Calculated properties

Q: What does r2SCAN give for orthorhombic scandium cobalt nickel boride (Sc2Co5NiB4) (Cmmm)?
A: The mean distance from Ni to its 4 nearest neighbours is 2.050 Å.